DFT results

TiSnSi2O8 (P3m1) was studied in WC (remark: doubtful: it includes the strain energy of another functional's geometry), where its formation energy per atom equals -2.43 eV per atom.
Cs2MnHgF6 (Fm-3m) was studied in PBEsol, where its formation energy per atom equals -2.39 eV per atom.
As measured, Cu3Sn (Pmmn) has a formation enthalpy of -0.085 eV/atom (orthorhombic Cu3Ti type). Within PBEsol, epsilon-Cu3Sn (Pmmn) is found to have a formation energy per atom of -0.02 eV per atom.
Within r2SCAN+rVV10, MgZn2In2O6 (R3m) (remark: doubtful: it includes the strain energy of another functional's geometry) is found to have a formation energy per atom of -1.95 eV per atom.
Within PET-MAD-S 1.6 (machine-learned potential), SnGeSeTe (R3m) is found to have a formation energy per atom of -0.22 eV per atom.
Within MACE-MPA-0+D3(BJ) (machine-learned potential), AlGa3B4N4As4 (P-6m2) is found to have a formation energy per atom of 0.05 eV per atom.
AlGaS3 (R3c) was studied in SCAN (remark: doubtful: it includes the strain energy of another functional's geometry), where its formation energy per atom equals -0.95 eV per atom.
Ge4SnSiN8 (R3m) was studied in PBE, where its formation energy per atom equals 0.06 eV per atom.